[RPBE] manganese at the (11-23)[1-100] symmetric tilt grain boundary in hcp ruthenium, one solute atom per 0.83 nm² (remark: the same calculation in r2SCAN missed its lab check): lowest segregation energy, referenced to a substitutional site in bulk Ru (negative values favour segregation) = -0.40 eV